ωB97M-V/SMD//B3LYP-D4 gives the aqueous oxidation of the Si-Si bond of Si(SiH3)(OH)2-SiH3 (a cluster model of silicon) by H2O2 (6 further explicit waters, etchant at 1 mol/L, multistep oxidation) (remark: this method missed its lab check; the change with temperature is unreliable) an overall free-energy barrier ΔG‡ (80 °C, largest climb from the reactants or any earlier minimum) of 99.0 kJ mol⁻¹ and a lg(k/s⁻¹) per bond from Eyring theory at 80 °C and c(etchant) = 1 mol/L of -1.8. r2SCAN+rVV10 predicts that the reaction S-S + HBr → S-Br + H-S of one molecule with one S-S bond in amorphous GeS2 network (at one 2.06 Å bond picked for a low transition state, with the attacked S bonded to 1 S and 1 Ge, and the leaving S to 2 S at an angle of 107° to the bond) (remark: this method missed its lab check on reaction energies; a learned potential made the glass) has a ΔG_rxn (25 °C, each gas at 1 bar) of 1.23 eV, a ΔG_rxn (400 °C, each gas at 1 bar) of 1.78 eV and a ΔG_rxn (900 °C, each gas at 1 bar) of 2.48 eV. rev-vdW-DF2 gives an adlayer of Cp on Al-terminated Ni2Al3(10-11) (1.93 nm² cell) a work function Φ at 3.6 nm⁻² of 4.12 eV, an average Bader charge per adsorbate at a coverage of 3.6 nm⁻² of -1.25 e, a work function Φ at 4.1 nm⁻² of 4.22 eV, an average Bader charge per adsorbate at a coverage of 4.1 nm⁻² of -1.03 e, a work function Φ at 5.2 nm⁻² of 4.09 eV and an average Bader charge per adsorbate at a coverage of 5.2 nm⁻² of -0.97 e. rev-vdW-DF2//r2SCAN+rVV10 gives the etch step CH2F2(g) → CH2F (on 1 O and 1 Zn) + F (on 1 Zn), with the surface's Zn-O formed, and Zn-O parted (CH2F2 breaking its C-F bond) on bare wurtzite ZnO(10-10) (1.34 nm² cell) (remark: not checked against measurements) an E_ads of the reactant (negative if bound) of -0.52 eV and a ΔE (separated reactants → product) of -1.38 eV. HSE06-D3(BJ)//r2SCAN+rVV10 gives the etch step (*Si)SiBr3 + Br(g) → *Si• + SiBr4(g) (Br• breaking the last Si-Si back bond; once the site has reacted with 2 HBr) on H-terminated Si(111) with one H per top-layer Si atom (1.15 nm² cell) (remark: this method missed its lab check on barriers; its electronic state is in doubt; semilocal DFT tends to lower or remove radicals' barriers; the path was followed in a higher electronic state; without the halogen atom's spin-orbit coupling) a transition-state energy vs. reactants at infinite separation of 0.50 eV. CCSD(T)//ωB97X-D3(BJ) gives the gas-phase dissociative electron attachment e⁻ + WCp(NO) → WCp⁻ + NO (remark: not checked against measurements; some of this molecule's thresholds have a large triples correction; a ground state's spin is unsure) a thermodynamic threshold energy at 0 K of 2.79 eV. rev-vdW-DF2 gives CHN(CH)CHCHN adsorbed on Co/Si-terminated CoSi2(110) a net Bader charge of the adsorbate of -2.87 e, an adsorption-induced work function change at a coverage of one adsorbate per 1.21 nm² of -0.67 eV and a highest harmonic vibrational frequency of the adsorbate of 3087 cm⁻¹. r2SCAN with semicore states predicts that an O atom (bonded to 3 In and 1 Ga at 1.91 to 2.30 Å) in a-In–Ga–Zn–O with cation ratio In:Ga:Zn = 10:1:1 (defect-free, quenched sample 6) (remark: such values missed their lab check; a learned potential made the glass) has a C_Q (e²qQ/h) of ¹⁷O of 3.35 MHz. rev-vdW-DF2 on r2SCAN+rVV10 geometries gives the reaction Ge-Se + HF → Ge-F + H-Se of one molecule with one Ge-Se bond in amorphous GeSe (at one 2.4 Å bond picked as typical, with the attacked Ge bonded to 4 Se, and the leaving Se to 2 Ge at an angle of 98° to the bond) (remark: the same calculation in r2SCAN+rVV10 missed its lab check on reaction energies; a learned potential made the glass) an E(product) − E(empty glass) − E(free molecule) of 0.73 eV. DD-RSH-CAM predicts that B on S's site in Zn4SeS3 (P-43m) (an ordered alloy) (remark: this charge state isn't settled) has a nearest-neighbor B-Zn distance (charge state -1) of 2.11 Å, a boron displacement from the lattice site in the -1 charge state of 0.00 Å, a nearest-neighbor B-Zn distance (charge state -2) of 2.04 Å and a boron displacement from the lattice site in the -2 charge state of 0.00 Å. HSE06 hybrid DFT predicts that substitutional La on an Si site near the amorphous La2O3/amorphous SiO2 interface (6.1 Å into the amorphous SiO2 from interface 1, at a site bonded to 4 O, Fermi level at the VBM of amorphous La2O3, against double hcp La and Si) (remark: one site in one model; a hybrid's energy for a metal is a doubtful reference; not checked against measurements) has an E^f (q = -1) of 2.49 eV. rev-vdW-DF2 gives Cu(P(CH3)3)(acac) adsorbed on Al/Cu-terminated η2-CuAl(001) (axes b < c < a) (acac: acetylacetonate) a ΔZPVE on adsorption of -0.03 eV, a net Bader charge of the adsorbate of -1.13 e, an adsorption-induced work function change at a coverage of one adsorbate per 1.48 nm² of -1.16 eV and a highest harmonic vibrational frequency of the adsorbate of 3093 cm⁻¹. r2SCAN with HSE06 band edges gives argon in an interstitial position (Ar_i) in wurtzite BeO (remark: the carriers may be the host's own; a lower state may be missing; an unsure finite-size correction; the guest may have taken a host atom's site) a 0–0 transition energy for electron capture starting from charge state +2 of 5.76 eV, a relaxation energy E_rel (electron capture, initial charge +2) of 4.10 eV, a mean phonon energy of the q → q − 1 electron-capture transition with q = +2 of 144 meV, a Huang–Rhys factor S (lower bound, electron capture, q = +2) of 28.5 and a classical nonradiative multiphonon (NMP) barrier for electron capture in charge state +2 of 0.17 eV. ωB97M-V/C-PCM//B3LYP-D4 gives the reaction of H3O⁺(aq) with the GeO2 model cluster Ge(OH)3-OGe(OH)3 that hydrolyzes the Ge–O bond (2 further explicit waters, etchant at 1 mol/L, associative path) (remark: this method missed its lab check; in ωB97M-V/SMD it lies below a neighboring minimum, so is no barrier from that side; probably too high, as the hydronium must stay beside the bond) a relative free energy of the second transition structure (H transfer) at 25 °C, with the sum of the isolated reactants set to zero of 43.9 kJ mol⁻¹ and a G(TS3, Ge-O breaking + H transfer) − G(separated reactants) at 25 °C of 41.5 kJ mol⁻¹. TASK gives the H interstitial near the amorphous Al2O3/bixbyite In2O3(001) interface (2.1 Å into the bixbyite In2O3 from interface 1, bonded to 1 O at charge +1, bonded to 1 In at charge -1) (remark: one site in one model; a metastable level in HSE06; not converged with the cell's size; the same calculation in HSE06 missed its lab check) a 0/-1 transition level above the VBM of bixbyite In2O3 of 1.53 eV. r2SCAN meta-GGA gives an In atom (bonded to 5 O; to 6 O without the defect; 2.36 Å from the defect) at an O vacancy (charge +2; the missing O was bonded to 1 In, 1 Ga and 2 Zn; nearest metals Zn at 2.1 Å, Zn at 2.3 Å, In at 2.4 Å, Ga at 2.4 Å and Zn at 3.3 Å) in a-In–Ga–Zn–O with cation ratio In:Ga:Zn = 2:1:3 (remark: such values missed their lab check, which had only other elements; a learned potential made the glass) a ¹¹⁵In quadrupolar coupling constant C_Q of 225 MHz and an EFG asymmetry parameter η of 0.64. RPBE//r2SCAN+rVV10 predicts that the reaction O-H* + O-Ga(OH)2* → (O)2Ga(OH)* + H2O (condensation; following O-H* + GaMe3 → O-GaMe2* + CH4 and then O-GaMe2* + H2O → O-GaMe(OH)* + CH4 and then O-GaMe(OH)* + H2O → O-Ga(OH)2* + CH4; the grafted Ga is bonded to one O and one OH of the surface) on hydroxylated monoclinic HfO2(-111), with 2.3 terminal OH and 2.3 bridging OH per nm² (1.31 nm² cell) (remark: not checked against measurements) has an E_act of 1.34 eV, an activation energy of the reverse reaction starting from the adsorbed products of 0.23 eV and an overall activation energy, largest rise from any state to a later one, with desorption included of 1.79 eV. ωB97X-D3(BJ) predicts that the transition state of the gas-phase ligand exchange Ni(Me-amd)2 + SiH2Cl2 → Ni(Me-amd)Cl + SiH2ClN(C(CH3)(NCH3))(CH3) (triplet path, step 2 of 2; Me-amd: N,N'-dimethylacetamidinate) has a r(Ni–N) of the scissile bond of 2.06 Å, a bond order (Mayer) of the Ni–N bond broken on going from reactants to products of 0.74, a r(Si–Cl) of the scissile bond of 2.29 Å, a bond order (Mayer) of the Si–Cl bond broken on going from reactants to products of 0.75, a Ni-Cl bond distance (bond that forms during the reaction) of 2.38 Å and a nickel-chlorine bond order from Mayer analysis for the bond that the reaction forms of 0.45. binary-encounter-Bethe (BEB) theory on G0W0 levels//ωB97X-D3(BJ) predicts that gaseous BMe2Ph (name: dimethyl(phenyl)borane) (remark: not checked against measurements) has a peak position of the electron-impact ionization cross section of 71 eV. RPBE//rev-vdW-DF2 gives *HCOOH → *COOH + *H on Ru(0001) predosed with fluorine to 11.8 atoms nm⁻² (1.02 nm² cell) a barrier height from the adsorbed reactant to the transition state of 1.94 eV, an ETS − E(separately adsorbed products) of 0.63 eV and a change in transition-state energy from the clean surface, with both energies relative to the gas of 1.09 eV. RPBE//rev-vdW-DF2 gives the reaction Si3H8* → SiH3SiHSiH3* + H* on Si-terminated IrSi(011) (axes b < a < c) precovered with 8.9 Cl per nm² (1.57 nm² cell) (remark: any barrier to entering the layer is left out) a transition-state energy relative to the gas-phase reactant of 2.21 eV. r2SCAN on HSE06 geometries predicts that Tc on Ga's site in zinc-blende GaP (F-43m) (charge -1, spin 1/2, about C3v symmetry, nucleus: P with 4 Ga at 2.35 to 2.37 Å, 6.02 Å from the atom with the most spin, mean of 3 alike) (remark: the isotropic part lacks core polarization) has a ³¹P Fermi contact hyperfine constant of 90.6 MHz and an anisotropic part of the ³¹P hyperfine tensor, (A∥ − a_iso)/2 of 5.67 MHz. r2SCAN meta-GGA predicts that CeO2 (Fm-3m) (fluorite-type structure, in tension along [100], other stresses relaxed) (remark: run without spin, though a magnetic state lies lower at the highest stress) has a lateral strain ε_lat parallel to [010] at 1% axial extension of -0.2 %, a lateral strain ε_lat parallel to [010] at 2.5% axial extension of -0.6 % and a lateral strain ε_lat parallel to [010] at 5% axial extension of -1.1 %. r2SCAN+rVV10 predicts that the reaction NH2* → NH* + H* (decomposition of an adsorbed fragment; the group's H moves to a surface Ge atom that is three or more bonds from its site, and its N atom bonds to a surface Ge atom that is bonded to its site) at the two atoms of one dimer (Ge-NH2 and Ge-H) on otherwise bare Ge(001)-(2×1) (2.56 nm² cell) has a H–Ge distance for the bond formed in the reaction, in the product of 1.54 Å and a N–Ge distance for the bond formed in the reaction, in the product of 1.85 Å.